BaCrO4 (space group I41/a) (-1% uniaxial strain along [100]) was studied in PBEsol, where its strain energy equals 0.185 meV atom⁻¹ and its tension-positive uniaxial stress equals -0.285 GPa.